First-principles data

* SrRhOsO6 (P312): r2SCAN meta-GGA enthalpy of formation -1.58 eV per atom
* Rb4SrCl6 (R-3c): r2SCAN+rVV10 splitting of the top two valence bands 0.00 eV
* Ta2MnRu (P4/mmm): r2SCAN meta-GGA density of states at the Fermi energy 0.67 per eV per atom
* CsZnAlAs2 (Cmme): r2SCAN+rVV10 Pugh's ductility index (B/G) 1.77, P-wave velocity VP 3.13 km/s, transverse acoustic velocity 1.78 km/s, average speed of sound 1.98 km/s, Debye temperature 194 K, κph,min 0.40 W/mK
* LaNiHf2N4 (Cmcm): r2SCAN meta-GGA density of states at the Fermi energy 0.23 per eV per atom
* Ca2Pd3Cu (R-3m): r2SCAN meta-GGA bulk modulus B0 98 GPa
* Zr2RhSi (Pmc2_1): r2SCAN meta-GGA average Bader charge of Zr 1.54 e, average Bader charge of Rh -1.73 e, average Bader charge of Si -1.35 e
* Li2GeO3 (lithium metagermanate) (Cmc2_1): r2SCAN meta-GGA Pugh's ductility index (B/G) 1.69, P-wave velocity VP 6.20 km/s, transverse acoustic velocity 3.57 km/s, average speed of sound 3.96 km/s, Debye temperature 538 K, κph,min 1.5 W/mK
* MgTi2Sn (P4/mmm): r2SCAN meta-GGA real part of the dielectric function at 633 nm 1.7, Im(ε) at 633 nm 20
* Sc8Fe2Ga (C2/m): r2SCAN meta-GGA average volume per atom 21.2 Å^3/atom
* SrGaAs (Pnma): r2SCAN+rVV10 Ga 4s orbital occupancy per atom 1.2, barycentre of the filled part of the Ga 4s band referenced to the Fermi energy -6.98 eV, Ga 4p orbital occupancy per atom 2.1, As 4s orbital occupancy per atom 1.6, barycentre of the filled part of the As 4s band referenced to the Fermi energy -11.01 eV, As 4p orbital occupancy per atom 4.3
* TiCu8Zn2 (C2/m): r2SCAN meta-GGA partial DOS of Ti 3d states at EF per eV and Ti atom 1.49, partial DOS of Cu 3d states at EF per eV and Cu atom 0.095, partial DOS of Zn 3d states at EF per eV and Zn atom 0.007
* Ba2YAuO6 (Fm-3m): r2SCAN meta-GGA splitting of the top two valence bands 0.00 eV
* Mn2NiPt9 (P4/mmm): r2SCAN meta-GGA average volume per atom 14.8 Å^3/atom
* LaScNi2Si2 (P-3m1): r2SCAN meta-GGA reflectance at 450 nm 44 %, reflectance at 550 nm 42 %, reflectance at 633 nm 44 %, reflectance at 650 nm 46 %
* Pd4SiP (Pnma): r2SCAN meta-GGA ħω_p 3.25 eV, Fermi-surface rms average of vF 3.97 ×10⁵ m/s, interconnect figure of merit ρλ 21.2 ×10⁻¹⁶ Ω m², minimum plasma frequency 2.91 eV, max. plasma freq. 3.54 eV, ρλ product along the best axis 17.3 ×10⁻¹⁶ Ω m²
* Cd2PaVO6 (R3): r2SCAN meta-GGA average Bader charge of Cd 1.29 e, average Bader charge of Pa 2.91 e, average Bader charge of V 1.99 e, average Bader charge of O -1.25 e
* Nb5SnB2 (I4/mcm): r2SCAN meta-GGA resistivity × MFP, worst axis 22.8 ×10⁻¹⁶ Ω m²
* AgAu3 (I4/mmm): r2SCAN meta-GGA real part of the dielectric function at 633 nm -13, Im(ε) at 633 nm 2.0
* BaLaO2Cl (P4mm): r2SCAN+rVV10 shifted to the HSE06 gap static refractive index n(0) 1.79, high-frequency dielectric constant ε∞ 3.21, index of refraction at 589 nm 1.82, Δn (long-wavelength limit) 0.049, refractive-index anisotropy at 589 nm 0.052, Abbe number (νd) 38
* SrInSn4 (F-43m): r2SCAN meta-GGA main component Vzz of the EFG tensor at Sr 0.00 ×10²¹ V/m², main component Vzz of the EFG tensor at In 0.00 ×10²¹ V/m², main component Vzz of the EFG tensor at Sn 5.18 ×10²¹ V/m², asymmetry parameter of the electric field gradient at Sn 0.00
* La3YNi8 (R3m): r2SCAN meta-GGA La 5d orbital occupancy per atom 2.6, barycentre of the filled part of the La 5d band referenced to the Fermi energy -2.78 eV, La 4f orbital occupancy per atom 0.3, barycentre of the filled part of the La 4f band referenced to the Fermi energy -1.91 eV, Y 4d orbital occupancy per atom 2.2, barycentre of the filled part of the Y 4d band referenced to the Fermi energy -2.72 eV
* Ca2GeSi (Amm2): r2SCAN meta-GGA average Bader charge of Ca 1.34 e, average Bader charge of Ge -1.42 e, average Bader charge of Si -1.26 e
* Sc6AlAs2Se3 (C2/m): r2SCAN meta-GGA average Bader charge of Sc 1.58 e, average Bader charge of Al -1.52 e, average Bader charge of As -1.80 e, average Bader charge of Se -1.45 e